Simulation summary

Q: What does DFT-r2SCAN give for cubic Ca<sub>2</sub>Rh in Fm-3m, cubic?
A: The lattice vibrational free energy at 50 K is 22 meV atom⁻¹, the lattice vibrational free energy at 100 K is 16 meV atom⁻¹, the lattice vibrational free energy at 200 K is -9 meV atom⁻¹, the lattice vibrational free energy at 298 K is -47 meV atom⁻¹, the lattice vibrational free energy at 600 K is -204 meV atom⁻¹ and the lattice vibrational free energy at 1000 K is -473 meV atom⁻¹.